Simulation summary

We ran HSE06 ΔSCF on r2SCAN+rVV10 geometries on a C atom (in C2H5; bonded to 3 H and C) of reacted ZnEt2 (split into C2H5Zn (on O) and C2H5 (on In)) on bare a-InGaZnO$_4$ (at a coverage of 0.86/nm²) (remark: its lab check passed, but had no case like this; one small patch, and a learned potential made the glass; other products may be lower) and found that its C 1s core ionization energy (relative to the vacuum level of the surface with no adsorbate, calibrated using one experimental peak) is 290.64 eV.